Simulation summary

EuAsO2Br (P2_1/m) | DFT (r2SCAN) | VB1–VB2 splitting in the spin channel of the VBM 0.00 eV
Mg(VO)2(PO4)2 (C2/m) | r²SCAN+U | VB1–VB2 splitting in the spin channel of the VBM 0.01 eV
BiRuO4 (Cmcm) | DFT (r2SCAN) | VB1–VB2 splitting in the spin channel of the VBM 0.00 eV
AgZnPdF6 (C2/c) | DFT (r2SCAN) | VB1–VB2 splitting in the spin channel of the VBM 0.05 eV